crystal	space group	case	method	remark	result	measured
hydrogen-terminated InN(0001) surface	-	reaction Zn(C2H5)2(g) + H* → ZnC2H5* + C2H6(g) (exchange with a surface group; the molecule's C atom bonds to the surface group's H atom, and the rest of the molecule stays on the surface) at a surface In atom, 3/4 ML H, 1.30 nm² supercell	rev-vdW-DF2//r²SCAN+rVV10	not checked against measurements	precursor-state adsorption energy before reaction (negative = bound) -0.89 eV; energy change on going from the separated reactants to the separated products -1.42 eV	-
the reaction BH3* → BH2* + H* on Mo(110) precovered with 10.7 O per nm²	-	1.12 nm² cell	r²SCAN+rVV10//rev-vdW-DF2	the same calculation in rev-vdW-DF2 missed its lab check on clean surfaces' barriers; the layer has a lower arrangement that the search missed; the layer rearranges into a higher form than its reference, and a lower one may exist	coverage-induced shift of the transition-state energy from its clean-surface value, both relative to the gas phase 0.56 eV	-
rock-salt-structured CaO with Ca-site Mg substitution (2 in 16 f.u.)	-	one quasi-random cell, stress-free, space group Fmmm, pseudocubic axes a ≤ b ≤ c	PBEsol on r²SCAN+rVV10 geometries	not checked against measurements	average Born effective charge of Mg along the a axis 2.13 e; site-averaged b-axis Born effective charge of magnesium 2.12 e; average dynamical effective charge of magnesium in the c direction 2.12 e; average Born effective charge of Ca along the a axis 2.35 e; site-averaged b-axis Born effective charge of calcium 2.36 e; average dynamical effective charge of calcium in the c direction 2.36 e	-
amorphous In-Ga mixed oxide with a molar In-to-Ga ratio of 2:1	-	metal atom (of those within 4 Å) whose 1s level changes most at interstitial H (charge +1)	LAK ΔSCF on r²SCAN geometries	not checked against measurements; a learned potential made the glass; without the cell's charged background, about 0.2 eV higher per unit of positive charge; some sites include a lasting rearrangement of the glass	Ga 2p ⟨ΔE_b⟩ over 14 Ga sites (zero at the mean Ga binding energy of the film without defects) 0.17 eV; Ga 2p XPS binding-energy shift from the element's average in the defect-free film (lowest of 14 sites occupied by Ga) -0.32 eV; E_b(Ga 2p, highest of 14 Ga sites) − E_b(Ga 2p, defect-free film mean) 0.35 eV; site-averaged Ga 2p CLS in 4-fold oxygen coordination (7 sites, site BE minus mean Ga BE in the defect-free film) 0.11 eV; site-averaged Ga 2p CLS in 5-fold oxygen coordination (4 sites, site BE minus mean Ga BE in the defect-free film) 0.20 eV; site-averaged Ga 2p CLS in 6-fold oxygen coordination (3 sites, site BE minus mean Ga BE in the defect-free film) 0.24 eV	-
zinc-blende BN	-	H substituting for N, charge state 0, optimized geometry with off-center H, 1E20 defects/cc	PBEsol (partly with r²SCAN force constants) + T-matrix and Boltzmann transport	the same calculation in r2SCAN missed its lab check; from a small supercell, whose images affect the defect strongly; rough, as a distortion around the defect is nearly unstable	mean phonon-defect scattering rate τ⁻¹ at 3 THz from the mass perturbation V_M alone 0.024 ns⁻¹; mean phonon-defect scattering rate τ⁻¹ at 4 THz from the mass perturbation V_M alone 0.075 ns⁻¹; mean phonon-defect scattering rate τ⁻¹ at 6 THz from the mass perturbation V_M alone 0.36 ns⁻¹; mean phonon-defect scattering rate τ⁻¹ at 8 THz from the mass perturbation V_M alone 1.1 ns⁻¹; mean phonon-defect scattering rate τ⁻¹ at 12 THz from the mass perturbation V_M alone 4.9 ns⁻¹; mean phonon-defect scattering rate τ⁻¹ at 16 THz from the mass perturbation V_M alone 18 ns⁻¹	-
F-decorated O vacancy close to the interface of HfO2 on Si(001)	-	1.1 Å inside the amorphous HfO2 layer from interface 1, the top (001) Si face	HISS	one site in one model; includes a wider rearrangement of the stack; not checked against measurements	E_bind of F (isolated-atom reference, positive = stable against loss of the atom), same charge 0 with and without the atom 4.36 eV; F detachment energy to a free atom (electron chemical potential at the Si conduction band bottom, positive if bound) 5.23 eV	-
Ag diffusion along the coincidence interface of Cu(111) with bcc Ta(110)	-	domain matching at 14:10 surface unit cells, 10.2° twist, Ta carrying strains of 3.1% and -2.7%	DFT-r2SCAN	this method missed its lab check; an idealized interface	activation energy Q for diffusion parallel to [-101], incl. any defect formation 1.53 eV; activation energy Q for diffusion parallel to [1-21], incl. any defect formation 1.53 eV; activation energy difference relative to bulk diffusion, along the easiest direction -0.27 eV; activation energy in the easiest direction minus the bulk value, plus the segregation energy -0.44 eV	-
Mg3CdTe4	P-43m	Fe on Cd's site, an ordered alloy, with the pure elements as reservoirs	rev-vdW-DF2 with HSE06 band edges	not checked against measurements	energy of defect formation with the Fermi level at the gap centre 1.66 eV; favoured charge state with the Fermi energy at the middle of the band gap 0.00 e	-
fluorinated α-Al2O3(0001), with 15.3 bridging F per nm², then modified (O replaced by 2 F: 0.7 per nm²)	-	recoil ejection of O from the surface, momentum imparted along the outward normal to O lying 4.54 Å below the uppermost atom and held to the surface by 3 O-Al bonds, 1.37 nm² surface cell at 0 K	r²SCAN molecular dynamics	not checked against measurements; it probably has to squeeze past another atom; from the kinematics of one elastic head-on hit from behind, so not a sputtering threshold	min. He ion impact energy for threshold recoil 38.1 eV; min. Ne ion impact energy for threshold recoil 24.7 eV; min. Ar ion impact energy for threshold recoil 29.9 eV; min. Kr ion impact energy for threshold recoil 45.4 eV; min. Xe ion impact energy for threshold recoil 63.1 eV; min. e-beam energy for threshold recoil 155 keV	-
isolated slab with 6 metal-atom layers built from bulk ferroelectric Pca21 ZrO2 in the (101) orientation	-	c as the polar axis, uptake of 3 H2O per surface plus transfer of 1 H⁺ from the positive to the negative surface, cell area 37 Å²	PBEsol on r²SCAN+rVV10 geometries	not checked against measurements; sensitive to the arrangement of H	vacuum level difference between the polar faces (positive minus negative) -0.34 eV	-
gas-phase proton-transfer reaction Mo(NH2)3Cl2 + NH3 → Mo(NH2)4Cl + HCl	-	-	collision-limit rate theory on PBE0-D3(BJ)//ωB97X-D3(BJ)	the same calculation in ωB97M-V missed its lab check on rates; no saddle was found, and the real rate may be far lower; a second search found a slower path, over a saddle	upper-bound log₁₀[k_∞(100 °C)/(cm³ molec⁻¹ s⁻¹)] -19.8; upper-bound log₁₀[k_∞(200 °C)/(cm³ molec⁻¹ s⁻¹)] -17.3; upper-bound log₁₀[k_∞(300 °C)/(cm³ molec⁻¹ s⁻¹)] -15.7; upper-bound log₁₀[k_∞(400 °C)/(cm³ molec⁻¹ s⁻¹)] -14.5	-
an N dangling bond (backed by two Si and one Ga) with Se in place of the N near the interface of Si3N4 on the polar faces of Al0.25Ga0.75N	-	1.4 Å into the amorphous Si3N4 from interface 1, the metal face, (0001), of Al0.25Ga0.75N against Si3N4	DFT-r2SCAN	one site in one model; not checked against measurements	passivation reaction energy (negative if exothermic) exchanging atoms with trigonal Se and N2 molecules (Fermi level at mid-gap of Al0.25Ga0.75N) -0.01 eV	-
gas-phase abstraction Sc(Me-amd)3 + CH3 → Sc(CH3NC(CH3)NCH2)(Me-amd)2 + CH4	-	Me-amd: N,N'-dimethylacetamidinate	PW6B95-D3(BJ)//ωB97X-D3(BJ)	the same calculation in ωB97M-V missed its lab check on activation energies	activation enthalpy at 298 K relative to the separated reactants on the doublet surface 11.0 kJ mol⁻¹	-
TaN	Fm-3m	free-standing 1.91 nm thick (111) film, 15 atomic layers, both faces Ta-terminated, 300 K, current along [1-21]	DFT-r2SCAN	not checked against measurements	ballistic conductance per unit width at E − E_F = -0.2 eV 20.7 G₀/nm; ballistic conductance per unit width at E − E_F = -0.1 eV 21.8 G₀/nm; ballistic conductance per unit width at E − E_F = +0.1 eV 23.8 G₀/nm; ballistic conductance per unit width at E − E_F = +0.2 eV 24.3 G₀/nm	-
ZnO	P6_3mc	WZ, isotropic in-plane tensile strain in (10-10), out-of-plane σ_zz = 0	DFT-r2SCAN	-	out-of-plane strain at 12% biaxial strain -12.0 %	-
HfZrO4	Pc	Y substituting for Hf next to the H interstitial, polar orthorhombic phase, Hf and Zr in alternate (001) planes, charge -1, spin 1/2, about C1 symmetry, nucleus: Zr with 7 O at 2.03 to 2.30 Å, 3.55 Å from the atom with the most spin	r²SCAN on HSE06 geometries	hardly checked against measurements for such a metal; this charge is never the stable one; much of the isotropic part may be the PAW potential's error; the isotropic part is numerically unsure by about 3 MHz; the orbital term is left out, and may be large; the isotropic part lacks core polarization; in a test radical the isotropic part was over 25% off the all-electron value	⁹¹Zr isotropic hyperfine coupling constant -9.69 MHz	-
zircon-type HfSiO4	-	Si-on-Hf antisite next to a missing O atom, charge 0, atom: O with 2 Si at 1.67 to 1.71 Å and 1 Hf at 2.19 Å, 1.7 Å from the defect	DFT-r2SCAN	-	O Bader charge q (ground state) -1.59 e; defect-induced change in the Bader charge on oxygen -0.11 e	-
β polymorph of Ga2O3 (C2/m) with 6.3×10²⁰ phosphorus atoms per cm³ in place of 1.67% of its gallium atoms	-	neutral charge state, periodic dopant images, 4 O nearest neighbours, cell held at the pristine r2SCAN lattice, point symmetry m (Cs)	DFT-r2SCAN	the same calculation in HSE06 missed its lab check	[m_opt(SOC) − m_opt(no SOC)]/m_opt(no SOC) for the rigid-band pristine host with the same number of electrons 0.0 %	-
H2O on acac-precovered Ru(0001) (2.5 acac/nm²)	-	1.59 nm² cell, acac: acetylacetonate	RPBE//rev-vdW-DF2	the same calculation in rev-vdW-DF2 missed its lab check on clean surfaces; the clean surface's cell may differ in width	coverage-induced change in adsorption energy from the clean surface (positive if weaker) -0.20 eV	-
amorphous In-Ga-Zn oxide (In:Ga:Zn = 5:1:6)	-	In atom (with a share of the trapped electrons; neighbours O at 2.11, 2.12 and 2.23 Å; H at 1.80 Å; nearest metal In at 2.99 Å; 1.53 Å from the defect) at an O vacancy holding one H (charge -1; as H on metal; the missing O was bonded to 4 In; nearest metals In at 1.5 Å, In at 2.1 Å, In at 2.2 Å, In at 2.5 Å and Zn at 3.7 Å)	LAK ΔSCF on r²SCAN geometries	not checked against measurements; a learned potential made the glass; it may ionize in a larger cell; metals trap two of the electrons, and in HSE06 such forms are almost never as stable as charge +1; without the cell's charged background, about 0.2 eV higher per unit of positive charge	In 3d core-level shift (CLS) from the mean In binding energy in the pristine film -0.64 eV	-
gas-phase proton-transfer reaction Ta(CH3)3Cl2 + HI → Ta(CH3)2Cl2I + CH4	-	-	PW6B95-D3(BJ)//ωB97X-D3(BJ)	the same calculation in ωB97M-V missed its lab check on transition metals' reaction enthalpies	reaction enthalpy ΔH_r (298 K) -146.6 kJ mol⁻¹	-
A-La2O3	-	Y substituting for La, charge +1, spin 1/2, about C1 symmetry, nucleus: La with 7 O at 2.32 to 2.80 Å, 2.8 Å from the atom with the most spin	r²SCAN on HSE06 geometries	the isotropic part lacks core polarization	A_iso(¹³⁹La) -18.4 MHz; anisotropic ¹³⁹La hyperfine coupling constant b (A∥ = a + 2b) 0.41 MHz	-
Mg solute at the fcc Ir Σ3 (111)[1-10] STGB (coherent twin)	-	solute coverage 1.3 atoms/nm²	DFT-PBEsol	the same calculation in r2SCAN missed its lab check	segregation energy at the most stable site, relative to the most stable site in bulk Ir (negative = bound) -0.20 eV	-
AlN	-	C substituting for N next to C substituting for N, Q = -1, S = 1/2, point group ~Cs	DFT-HSE06	-	total net spin on aluminum atoms 0.14 electrons; total net spin on carbon atoms 0.74 electrons; total net spin on nitrogen atoms 0.11 electrons	-
short-circuited Ru(0001)/wurtzite Al0.67Sc0.33N(0001)/Ru(0001) capacitor	-	8 cation planes thick, ordered alloy with zigzag chains of the rarer cation, hcp Ru strained to fit the film, abrupt single-domain model, with 2/3 N added for each outermost cation at its top interface, polarized away from the top interface	HSE06 band edges on the r²SCAN+rVV10 line-up	this method missed its lab check	n-type Schottky barrier with polarisation pointing away from the interface 2.76 eV; n-type SBH (polarization into the interface) 1.95 eV; hole injection barrier at the electrode from which the polarization points away 1.28 eV; hole SBH at the interface on the head side of the polarization vector 2.09 eV	-
an O vacancy with added S near the interface of amorphous HfO2 on amorphous InGaZnO4	-	0.8 Å into the amorphous InGaZnO4 from interface 1	TASK	one site in one model; shallow levels aren't counted; the passivant doesn't stay bonded at the defect; includes a wider rearrangement of the stack; a more oxidized form may be more stable	preferred charge state for a Fermi level at the valence band top of amorphous InGaZnO4 6 e	-
Rh(C2H4)2(acac) adsorbed on Rh(111) precovered with 5.1 C2H5 per nm²	-	1.57 nm² cell, acac: acetylacetonate	r²SCAN+rVV10//rev-vdW-DF2	the same calculation in rev-vdW-DF2 missed its lab check on clean surfaces; it may split as it lands; the slab's lower magnetic state isn't used; it binds differently on the clean surface	coverage-induced change in adsorption energy from the clean surface (positive if weaker) 2.33 eV	-
non-crystalline In–Ga–Zn oxide with [In]:[Ga]:[Zn] = 4:1:1	-	O atom (bonded to 2 In and 2 Ga; 2.66 Å from the defect) at interstitial H (charge -1; as a hydroxyl; nearest metals Zn at 2.4 Å, In at 2.6 Å, In at 2.7 Å, In at 3.0 Å and In at 3.3 Å)	HSE06 on r²SCAN geometries	such values missed their lab check; a learned potential made the glass; metals trap two of the electrons, and in HSE06 such forms are almost never as stable as charge +1; includes a lasting rearrangement of the glass	¹⁷O quadrupole coupling C_Q (eQV_zz/h) 1.96 MHz	-
W	Im-3m	(100) slab, no reconstruction	r²SCAN+rVV10 on rescaled PBEsol geometries	not checked against measurements	workfunction 4.21 eV	work function = 4.52 eV (bcc, single crystal, (100) face)
CoSi2	Fm-3m	Pd on Co's site, rich limits set by the pure elements or spontaneous vacancies, ignoring other compounds	DFT-r2SCAN	not checked against measurements	dissolution energy of Pd from bulk Pd (Co-rich) 0.50 eV; dissolution energy of Pd from bulk Pd (Si-rich) -0.73 eV	-
amorphous Ga-Zn mixed oxide with a molar Ga-to-Zn ratio of 2:1	-	Ga atom (neighbours O at 1.91, 1.92, 2.11 and 2.17 Å; H at 1.54 Å; nearest metal Ga at 2.83 Å; 1.54 Å from the defect) at an O vacancy with one H 2.6 Å away (charge -1; as H on metal; the missing O was bonded to 3 Ga; the metals nearest to the vacant site are Ga at 1.4 Å, Ga at 1.6 Å, Ga at 2.2 Å, Ga at 3.4 Å and Zn at 3.4 Å)	DFT-r2SCAN	not checked against measurements; a learned potential made the glass; metals trap two of the electrons; without the cell's charged background, about 0.2 eV higher per unit of positive charge; with the core hole its sign may differ	Ga 1s binding energy shift in the initial-state approximation, relative to the Ga mean in the pristine film 0.20 eV; initial-state gallium 1s core-electron binding energy minus that of the same atom without the defect -0.55 eV	-
N2O on α-cristobalite SiO2(101) with 4.9 F/nm²	-	adsorbed without dissociation, 0.61/nm²	ωB97M-V//r²SCAN+rVV10	not checked against measurements	binding energy to the surface (negative if bound) -0.24 eV	-